{"compound": "HfSn3Se8", "space_group": "P-3m1", "system": "-2.4% (0001) biaxial strain", "method": "PET-OMat-S+D3(BJ) (machine-learned potential)", "total energy per atom referenced to zero strain [meV atom⁻¹]": 12.24, "average in-plane normal stress (+ tensile, − compressive) [GPa]": -3.250}
{"compound": "hcp Co", "system": "+1% (0001) biaxial strain", "method": "MEAM (force field)", "total energy per atom referenced to zero strain [meV atom⁻¹]": 2.488, "average in-plane normal stress (+ tensile, − compressive) [GPa]": 3.534}
{"compound": "Sn2GeSeTe2", "space_group": "P-3m1", "system": "-1% biaxial strain in the (10-10) plane", "method": "DFT (LDA)", "total energy per atom referenced to zero strain [meV atom⁻¹]": 1.707, "average in-plane normal stress (+ tensile, − compressive) [GPa]": -1.004}
{"compound": "Ba2ZrSnO6", "space_group": "P4/mmm", "system": "+2.4% biaxial strain in the (001) plane, other dimensions held", "method": "rigid-ion Morse (force field)", "total energy per atom referenced to zero strain [meV atom⁻¹]": 19.53, "average in-plane normal stress (+ tensile, − compressive) [GPa]": 8.412}
{"compound": "PtAl2", "space_group": "I4/mmm", "system": "-3% equibiaxial strain in (001), other strain components zero", "method": "EAM (force field)", "total energy per atom referenced to zero strain [meV atom⁻¹]": 20.93, "average in-plane normal stress (+ tensile, − compressive) [GPa]": -7.331}
{"compound": "Al4PSb3", "space_group": "Pmm2", "system": "+2% equibiaxial strain in (001), other strain components zero", "method": "MACE-MPA-0+D3(BJ) (machine-learned potential)", "total energy per atom referenced to zero strain [meV atom⁻¹]": 8.990, "average in-plane normal stress (+ tensile, − compressive) [GPa]": 2.596}
{"compound": "Hf4Ni7Ge6", "space_group": "Im-3m", "system": "+3% (001) biaxial strain", "method": "SevenNet-0 (machine-learned potential)", "total energy per atom referenced to zero strain [meV atom⁻¹]": 16.13, "average in-plane normal stress (+ tensile, − compressive) [GPa]": 5.707}
{"compound": "Au2InSnSb2", "space_group": "R3m", "system": "+0.75% uniaxial strain parallel to [0001]", "method": "PET-OMAD-S (machine-learned potential)", "total energy per atom referenced to zero strain [meV atom⁻¹]": 0.454, "tension-positive uniaxial stress [GPa]": -0.021}